DFT results

rev-vdW-DF2 gives dolomite CaMg(CO3)2 [R-3] a ΔE_f of -2.3 eV per atom. In the lab, it shows a formation enthalpy of -556 kcal/mol (298 K).